Calculated properties

Q: What does LDA (VWN) give for the (10-11) surface of Mg (R-3m) (11.0 Å film)?
A: The electronic DOS in a window of about ±0.2 eV centered on the Fermi energy is 0.445 states/eV per atom.

Q: What does PBEsol give for the (11-20) surface plane of MnCo (P-6m2) (thickness t = 4.9 Å) (remark: doubtful)?
A: The electronic DOS in a window of about ±0.2 eV centered on the Fermi energy is 1.986 states/eV per atom.

Q: What does PBEsol+D3 give for In_Cd in ordered Mg0.75Cd0.25S (R3m) (doped at 1 in 4, biaxially strained by -1.5% in the (111) plane)?
A: The maximum spin magnetic moment on a single atom is 0.297 μ_B.

Q: What does r2SCAN give for As_Se in a sheet of WSeTe (1 out of 12)?
A: The calculated max. energy gap near EF is 1.253 eV.

Task: estimate the PBE+D3 result for CdO (Fm-3m).
Answer: longitudinal acoustic velocity (polycrystalline average) 4.812 km s⁻¹, polycrystalline shear wave velocity 2.354 km s⁻¹ and elastic-constant Debye temperature TD 329.9 K
In the lab, CdO (Fm-3m) shows a Debye temperature of 450 K.

Task: estimate the LDA result for Si_Ga (next to 4 As) in Ga3Al2P3As2 (Cm) (1 out of 9).
Answer: calculated max. energy gap near EF 1.254 eV and calculated HOMO-LUMO gap 0.000 eV

Task: estimate the PBE result for face-centered cubic platinum (remark: doubtful).
Answer: electronic DOS in a window of about ±0.4 eV centered on the Fermi energy 1.476 states/eV per atom

Task: estimate the PET-OMAD-S (machine-learned potential) result for the (110) surface plane of ordered W0.5Mo0.5N (Pmm2) (thickness t = 9.1 Å).
Answer: surface energy σ 1.75 J/m2

Q: What does r2SCAN+rVV10 give for HfSnZr2S8 (P2/m)?
A: The atomic volume is 22.9 Å^3/atom.

Task: estimate the PBE result for the (001) surface plane of silicon-II (thickness t = 22.4 Å) (remark: doubtful: it includes the strain energy of another functional's geometry).
Answer: surface energy σ 0.98 J/m2
In the lab, Si (Fd-3m) shows a surface energy of 1.23 J/m² ({111} implied).

Task: estimate the PBE result for Tl2MnGeTe4 (I-42m).
Answer: maximum spin magnetic moment on a single atom 4.712 μ_B

Q: What does PBEsol give for the (110) surface plane of MnPtSb (F-43m) (thickness t = 4.4 Å)?
A: The magnetization M is 1.40 Bohr magnetons per atom.

Q: What does RPBE give for neutral V_Al (site 2 of 2) in ordered Al0.5Ga0.5N (P3m1) (supercell of 32 atoms)?
A: The net magnetic moment of the simulation cell (spin only) is 3 μ_B and the maximum spin magnetic moment on a single atom is 0.700 μ_B.

Q: What does r2SCAN give for the (11-20) surface plane of TiTaCN (R3m) (thickness t = 7.7 Å)?
A: The workfunction is 3.51 eV.

Task: estimate the PBEsol result for the (11-20) surface plane of CuPt-ordered In0.5Ga0.5P (R3m) (thickness t = 6.0 Å).
Answer: electron affinity (EA) 4.86 eV

Q: What does PBEsol give for neutral V_Zn in AuAgZn2 (Fm-3m) (supercell of 32 atoms)?
A: The average outward breathing displacement of the defect's nearest neighbours is -0.084 angstrom and the max. displacement of host atoms is 0.172 angstrom.

Q: What does r2SCAN give for neutral V_Ba (site 1 of 3) in Ba3CdF8 (Pm) (supercell of 24 atoms)?
A: The net magnetic moment of the simulation cell (spin only) is 2 μ_B and the maximum spin magnetic moment on a single atom is 0.449 μ_B.

Q: What does PBEsol give for HfSnO4 (P21/c)?
A: The atomic volume is 12.4 Å^3/atom.

Task: estimate the PBE result for ordered Ga0.5Al1.5O3 (Cm).
Answer: avg. distance from Al to its 4 NNs 1.873 angstrom

Q: What does PBE give for ordered Ta0.6Nb0.4 (C2/m)?
A: The electronic DOS in a window of about ±0.2 eV centered on the Fermi energy is 1.313 states/eV per atom.

Q: What does PET-OMat-S (machine-learned potential) give for CoNi3 (I4/mmm)?
A: The formation energy per atom is 0.00 eV/atom.

Q: What does revTPSS give for GaAl3P2Sb2 (P-4m2)?
A: The calculated max. energy gap near EF is 0.842 eV and the calculated HOMO-LUMO gap is 0.842 eV.

Q: What does PBEsol give for the (110) surface of 3C-SiC (F-43m) (4.6 Å film, hydrogen-capped)?
A: The electron affinity (EA) is 2.68 eV.

Q: What does PBEsol give for a neutral Ga-on-Sb antisite in Ga4SbAs3 (P-43m) (32-atom cell)?
A: The average outward breathing displacement of the defect's nearest neighbours is -0.134 angstrom and the max. displacement of host atoms is 0.134 angstrom.